Calculated properties

According to DFT-r2SCAN, an In atom (bonded to 6 O; to 5 O without the defect; 2.73 Å from the defect) at interstitial H (charge -1; as a hydroxyl; nearest metals Zn at 2.6 Å, Zn at 2.7 Å, In at 2.7 Å, Ga at 3.1 Å and Ga at 3.3 Å) in amorphous form of InGaZnO4 (remark: such values missed their lab check, which had only other elements; a learned potential made the glass; metals trap two of the electrons, and in HSE06 such forms are almost never as stable as charge +1; includes a lasting rearrangement of the glass) has a C_Q(¹¹⁵In) of 135 MHz and an EFG asymmetry parameter η of 0.54.